Calculated properties

amorphous InGaZnO4 of low density (5.24 g/cm³), Zn atom (bonded to 4 O; 2.14 Å from the defect) at an O vacancy holding one H (charge +1; as H on metal; the missing O was bonded to 1 Ga and 2 Zn; nearest metals Ga at 1.6 Å, Zn at 2.0 Å, Zn at 2.1 Å, Zn at 3.4 Å and Ga at 3.6 Å); r²SCAN (remark: such values missed their lab check; a learned potential made the glass); quadrupole coupling C_Q of ⁶⁷Zn: 29.4 MHz; field-gradient asymmetry η: 0.69